DFT results

We ran LDA on Al4Ba (I4/mmm) (compare: mixture) and found that its V0 (LDA) is 22.34 Å³ per atom and its E_f (LDA) is -0.274 eV/atom. In the lab, Al4Ba (I4/mmm) shows a formation enthalpy of -28 kcal/mol (298 K).
We ran LDA on LiTh4Sb2Te3 (R-3m) (compare: mixture) and found that its V0 (LDA) is 29.44 Å³ per atom and its E_f (LDA) is -1.020 eV/atom.